Simulation summary

An ordered monolayer of the alcohol C8H18O (R-OH → RO* + ½ H2, R = octyl) on unmodified cobalt (0001) (4.76 molecules per nm², 1 per cell) was studied in r2SCAN+rVV10 on rev-vdW-DF2 geometries (remark: not checked against measurements; uncertain by about 0.2 μB), where its change in slab spin moment due to the molecular overlayer (ferromagnetic state) equals 0.4 μB per molecule.